trigonal Mo₃Co₂NiSi₃ [P3m1], +2% axial strain in the [11̄00] direction by HISS => theoretical band gap 0.00 eV
orthorhombic InAl₂B₂BiSb₄ [Imm2], +2.25% shear, axes [001] and [100] by r2SCAN => mean distance to the nearest neighbour 2.465 Å, shortest distance from Bi to its first shell of neighbours 2.700 Å, longest distance from Bi to its first shell of neighbours 2.830 Å
monoclinic C₂H₃AuClN [P2₁/m] by TASK => theoretical smallest direct gap 4.654 eV
Cd3Be2Se4Te [Imm2] by PBEsol => hole mass (harmonic mean over directions) 0.521 m_e, shear modulus (Hill average) 22.53 GPa, Young's modulus (Hill average) 59.23 GPa, Poisson's ratio (Hill average) 0.314, longitudinal speed of sound in a polycrystal 3.867 km/s
rhombohedral InGa₂B₂As₅ [R3m] by PBEsol => volume 20.0 Å³/atom
hexagonal CrN [P6₃mc] by TPSS (remark: doubtful: it includes the strain energy of another functional's geometry) => energy of formation -0.52 eV/atom; vs experiment: CrN (Fm-3m): formation enthalpy = -125 kJ/mol (298 K)
Ag2CdGeS3Te [P1] by PBEsol => volume 24.1 Å³/atom
monoclinic Ca₂MoO₅ [C2] by PBEsol0 => theoretical smallest direct gap 5.298 eV
Mg2TaN3 [C2/c], +0.75% uniaxial strain along [010] by MACE-MPA-0 (machine-learned potential) => energy relative to the unstrained cell 0.204 meV/atom, uniaxial stress, positive in tension 0.718 GPa
tetragonal CO₂ [P4₂/mnm] by LDA => energy relative to the Cc structure 960.1 meV/atom
tetragonal ScVFe₂C [P4/mmm] by HSE03 => theoretical band gap 0.00 eV
tetragonal Ti₄NbCo₅ [P4/mmm], at 12 GPa by PBEsol => volume 12.1 Å³/atom
cubic Mo₄GaTe₄Se₄ [F4̄3m], +1.5% equibiaxial strain in (001) by TM (remark: doubtful: the smearing may have much effect on the result) => net moment 0.07 μB/atom
monoclinic C₂₄H₁₄N₂O₂Se₂ [P2₁/c] by rVV10 (remark: doubtful: two programs disagree under rVV10) => hole mass (harmonic mean over directions) 2.982 m_e
La2NiAs [Pnma] by SevenNet-0 (machine-learned potential) => energy of formation -0.91 eV/atom
hexagonal PtCu₆Al [P6̄m2] by PET-OMat-S (machine-learned potential) => shear modulus (Hill average) 40.58 GPa, Young's modulus (Hill average) 111.3 GPa, elastic constant C11 202.5 GPa, elastic constant C12 135.2 GPa, elastic constant C13 97.56 GPa, elastic constant C33 240.9 GPa
C3H9Br2ITe [C2/c] by PBEsol => shear modulus (Hill average) 1.53 GPa, Young's modulus (Hill average) 4.08 GPa, Poisson's ratio (Hill average) 0.332, longitudinal speed of sound in a polycrystal 1.466 km/s, transverse speed of sound in a polycrystal 0.736 km/s
Ir3B2 [Imma], -1% uniaxial strain along [001] by PBEsol => density of states within about 0.2 eV of the Fermi level 0.360 states/eV per atom, energy relative to the unstrained cell 1.753 meV/atom, uniaxial stress, positive in tension -4.610 GPa
tetragonal Ta₄Zr₃W [P4/mmm] by r2SCAN => energy of formation 0.16 eV/atom
SnSeO [P31] by r2SCAN => elastic Debye temperature 172.5 K
orthorhombic Ga₅N₃PAs [Imm2] by PET-MAD-S 1.6 (machine-learned potential) => bulk modulus 128 GPa
tetragonal Co₂FeB₂ [P4/mbm] by PBEsol => bulk modulus 290 GPa
tetragonal Y₃Rh₂Au [P4/mmm] by HSE06 => volume 21.0 Å³/atom
orthorhombic CdMg₄S₃Te₂ [Imm2] by SCAN => mean electron mass 0.26 m_e